First-principles data

Crystal; Theory; Remark; Energy change of the surface reaction, each species adsorbed on its own [eV]
transfer of the N(CH₃)₂ ligand from adsorbed Mo(N(CH₃)₂) to the Mo(111) surface, giving Mo* and N(CH₃)₂*; RPBE//rev-vdW-DF2; this method puts whole depositions too far uphill; 0.45
the reaction CH3C(CH)OH* → CH2C(CH)OH* + H* on Ru(10-11); r²SCAN+rVV10//rev-vdW-DF2; not checked against measurements; -0.50